Computed values

| formula | case | functional | remark | result |
|---|---|---|---|---|
| the reaction Al(EtCp)I2* → Al(EtCp)I* + I* on Al-terminated Ni2Al3(10-11) | - | r²SCAN+rVV10//rev-vdW-DF2 | this method puts whole depositions too far uphill; an adsorbate's ring lies on the surface, and has nearly left its metal | reaction energy (each species adsorbed separately) -0.28 eV |
| ZnSe | substitutional Al impurity at the Zn site paired with a substitutional N impurity at the Se site (Al_Zn–N_Se), charge 0, C3v symmetry, local vibrational mode: the 3rd highest of 4 | HSE06 at r²SCAN's lattice | - | harmonic wavenumber (64-site cell, one k-point) 340 cm-1 |